Crystal & Symmetry & Case & Functional & Remark & Result \\
\hline
MgTiPd & P4/nmm, #129 & - & r2SCAN+D3(BJ) & - & density of states within about 0.4 eV of the Fermi level 0.549 states/eV per atom \\
CaPt$_2$AlGe & P4/nmm, #129 & v$_\text{Al}^{0}$, 30-atom cell & HSE12s & - & density of states within about 0.4 eV of the Fermi level 0.432 states/eV per atom \\
VTiCN & R3m, #160 & P$_\text{N}$ (next to 6 Ti), 1 in 8 & r2SCAN & - & density of states within about 0.4 eV of the Fermi level 0.490 states/eV per atom \\
Sc$_4$Ga$_5$Al & P4/m, #83 & Al$_\text{Ga}^{0}$ (9-fold site), 30-atom cell & v2-sregTM & - & density of states within about 0.4 eV of the Fermi level 0.472 states/eV per atom \\
La$_6$Pd$_{12}$PtZn$_4$ & Im-3m, #229 & far pair & HISS & - & density of states within about 0.4 eV of the Fermi level 0.316 states/eV per atom \\
Au3CuSn4 & P-3m1 & Sb substituting for Sn (site 1 of 4), 1 in 24 & HSE06 & - & density of states within about 0.4 eV of the Fermi level 0.312 states/eV per atom \\
LaPtCu$_4$ & F-43m, #216 & v$_\text{Cu}^{0}$, 24-atom cell & HISS & - & density of states within about 0.4 eV of the Fermi level 0.364 states/eV per atom \\
La$_2$CoAl$_8$ & P4/mmm, #123 & Al$_\text{La}^{0}$, 33-atom cell & MS-B86bl & - & density of states within about 0.4 eV of the Fermi level 0.397 states/eV per atom \\
Pd$_2$AuSe$_3$ & P-3m1, #164 & - & HISS & - & density of states within about 0.4 eV of the Fermi level 0.175 states/eV per atom \\
Co$_4$Pt$_5$Ni$_4$ & I4/m, #87 & - & optPBE-vdW & - & density of states within about 0.4 eV of the Fermi level 1.217 states/eV per atom; spin polarisation near the Fermi level -53.06 %; largest spin moment on one atom 1.787 μB \\
Mg$_4$Rh$_7$As$_6$ & Im-3m, #229 & Cu$_\text{Mg}$, 1 in 8 & HISS & - & density of states within about 0.4 eV of the Fermi level 0.237 states/eV per atom \\
Ta$_4$NbCN$_4$ & P3m1, #156 & Sb$_\text{Nb}$, 1 in 4 & MS-B86bl & - & density of states within about 0.4 eV of the Fermi level 0.308 states/eV per atom \\
La$_2$Ni & C2/m, #12 & - & r2SCAN & - & density of states within about 0.4 eV of the Fermi level 1.119 states/eV per atom \\
Pt2Pd8Bi & C2/m & - & LDA & - & density of states within about 0.4 eV of the Fermi level 1.254 states/eV per atom \\
MgCu$_3$Ga$_2$ & P6$_3$/mmc, #194 & Ag$_\text{Mg}$, 1 in 6 & LDA & - & density of states within about 0.4 eV of the Fermi level 0.265 states/eV per atom \\
MgCr$_6$P$_4$ & P-6m2, #187 & Cr$_\text{P}^{0}$ (6-fold site), 33-atom cell & PBEsol & - & density of states within about 0.4 eV of the Fermi level 1.016 states/eV per atom; spin polarisation near the Fermi level -2.94 %; largest spin moment on one atom 0.617 μB \\
GaAl$_3$N$_2$As$_2$ & P3m1, #156 & Ge$_\text{As}$ (next to 4 Al), 1 in 8 & PBEsol & - & density of states within about 0.4 eV of the Fermi level 0.165 states/eV per atom \\
Hf4Ti4Al15Ga & Imm2 & close pair & PBEsol & - & density of states within about 0.4 eV of the Fermi level 0.431 states/eV per atom; interaction energy of the pair (negative for attraction) 0.037 eV \\
NbRhP & Pnma, #62 & O$_\text{i}^{0}$, 24-atom cell & PBEsol & - & density of states within about 0.4 eV of the Fermi level 0.554 states/eV per atom \\
Au$_6$Ag$_2$Ge & Cmmm, #65 & Au$_\text{Ag}^{0}$, 27-atom cell & HSE06 & doubtful: the cells may differ in a second way, such as a distortion that only some of them made, so their differences needn't come from the stated change & density of states within about 0.4 eV of the Fermi level 0.248 states/eV per atom \\
Ag$_{12}$Zn$_3$Ga & P4/mmm, #123 & Zn$_\text{Ag}^{0}$ (site 3 of 5), 32-atom cell & PBEsol & - & density of states within about 0.4 eV of the Fermi level 0.292 states/eV per atom \\
eta-carbide-type Ti$_3$Cu$_3$O & - & Ge$_\text{Cu}$ (12-fold site), 1 in 12 & r2SCAN & doubtful: the average over energy may be far from the value at the Fermi level itself, and can even change the other way & density of states within about 0.4 eV of the Fermi level 0.839 states/eV per atom \\
Y$_4$Zn$_3$In & R-3m, #166 & Al$_\text{In}$, 1 in 4 & PBEsol & - & density of states within about 0.4 eV of the Fermi level 0.817 states/eV per atom \\
Ru$_5$PdGa$_6$ & C2/m, #12 & Cd$_\text{Ga}$ (next to 6 Ga, 1 Pd and 7 Ru), 1 in 12 & optPBE-vdW & - & density of states within about 0.4 eV of the Fermi level 0.716 states/eV per atom \\